Task: estimate the WC result for a (111)-oriented surface of awaruite (Ni3Fe) (t_film = 4.1 Å).
Answer: net moment 1.2 μB per atom

Task: estimate the GGA-PBEsol result for bcc tantalum metal(111) (t_film = 4.7 Å).
Answer: mean distance to the nearest neighbour 2.589 Å, distance between the film's outermost nuclei 3.331 Å and shortest distance between two atoms 2.532 Å

Task: estimate the PBE+D3(BJ) result for As substituting for S (site 1 of 6) in TaMo3S6Se2 (Pm) (16.7% As).
Answer: lattice constant a 5.573 Å, lattice constant b 3.199 Å, lattice constant c 12.33 Å, mean distance from the doped site to its 3 nearest neighbours 2.590 Å and change in volume per atom 0.370 %

Task: estimate the r²SCAN result for Hf2CN(010) (C2/m, monoclinic) (t_film = 4.9 Å).
Answer: work function 3.4 eV

Task: estimate the r²SCAN result for the (11-20) surface of AlBN2 (P3m1) (4.3 Å film).
Answer: surface energy 1.6 J/m²

Q: What does PBE+D3 give for copper monoselenide (CuSe) (F-43m, cubic)?
A: The density of states within about 0.2 eV of the Fermi level is 0.779 states/eV per atom and the mean Fermi velocity is 5.427 10⁵ m/s.

Task: estimate the PW91 result for a (100)-oriented surface of zirconium titanate (ZrTiO4) (Pmn2_1, orthorhombic) (t_film = 7.8 Å) (remark: doubtful: it includes the strain energy of another functional's geometry).
Answer: surface energy 0.4 J/m²

Q: What does MACE-MPA-0 (machine-learned potential) give for L10 AgPd (P4/mmm)?
A: The transverse speed of sound in a polycrystal is 1.863 km/s and the elastic Debye temperature is 243.8 K.

Task: estimate the B3LYP result for Sb_Mn in Sc2MnSe4 (I4_1/amd, tetragonal) (substituted fraction x = 1/4) (remark: doubtful: the moment doesn't fit the electron count, so bands are partly filled on this k-mesh).
Answer: calculated widest gap near the Fermi level 0.922 eV, calculated gap between filled and empty levels 0.000 eV, net spin moment of the cell 14.5 μB and largest spin moment on one atom 4.410 μB

Q: What does WC give for a (0001)-oriented surface of digallium triselenide (Ga2Se3) (R-3c, rhombohedral) (t_film = 8.8 Å)?
A: The surface energy is 0.0 J/m².

Q: What does PBE+rVV10L give for pyrite-type CdS2(001) (Pa-3, cubic) (t_film = 9.4 Å) (remark: doubtful: it includes the strain energy of another functional's geometry)?
A: The surface energy is 0.4 J/m².

Q: What does GGA-PBEsol give for Fe4Ni(010) (Fmmm, orthorhombic) (t_film = 7.8 Å)?
A: The work function is 4.9 eV.

Task: estimate the HSE result for Sb_Se in trigonal selenium (substituted fraction x = 1/27).
Answer: calculated gap between filled and empty levels 0.000 eV

Q: What does MACE-MPA-0+D3(BJ) (machine-learned potential) give for MgCd4Se3Te2 (R3m, rhombohedral)?
A: The elastic constant C44 is 10.11 GPa, the Poisson's ratio (Hill average) is 0.368, the longitudinal speed of sound in a polycrystal is 3.341 km/s, the transverse speed of sound in a polycrystal is 1.527 km/s and the elastic Debye temperature is 163.4 K.

Task: estimate the GGA-PBE result for a (10-10)-oriented surface of magnesium germanium nitride (MgGeN2) (R-3m, rhombohedral) (t_film = 4.3 Å).
Answer: work function 4.8 eV

Task: estimate the PW91 result for V_Si^0 in silicon-I (supercell size: 32 atoms) (remark: doubtful: the moment doesn't fit the electron count, so bands are partly filled on this k-mesh).
Answer: calculated gap between filled and empty levels 0.000 eV